We ran HSE06 on BAl3N3P (space group Amm2, No. 38) (remark: without LO-TO splitting) and found that its top optical phonon is 836 cm⁻¹. When MnCoNi10 (space group C2/m, No. 12) is calculated with GGA-PBEsol, the energy of formation is -0.03 eV per atom. When AlAsSiSe (space group P3m1, No. 156) is calculated with HSE06+D3, the lowest optical phonon at the zone centre (negative if imaginary) is 69.10 cm⁻¹. When TaHfInC (space group P-3m1, No. 164) is calculated with HSE06, the volume is 16.5 Å³ per atom. We ran GGA-PBEsol on Cs3Bi3Se5S (space group Cm, No. 8) and found that its volume is 32.5 Å³ per atom. We ran GGA-PBEsol on SrCu4In (space group F-43m, No. 216) and found that its density of states within about 0.2 eV of the Fermi level is 0.455 states/eV per atom, its shear modulus (Hill average) is 35.26 GPa, its Young's modulus (Hill average) is 93.56 GPa, its elastic constant C11 is 124.7 GPa, its elastic constant C12 is 72.52 GPa and its elastic constant C44 is 43.13 GPa. When chalcopyrite CuAlSe2 (space group I-42d) (+2.25% uniaxial strain along [110], other dimensions held) is calculated with PET-OMat-S (machine-learned potential), the lowest optical phonon at the zone centre (negative if imaginary) is 55.33 cm⁻¹. When AgCu2PSe4 (space group I-42m, No. 121) is calculated with HLE17, the hole mass (harmonic mean over directions) is 0.343 m_e.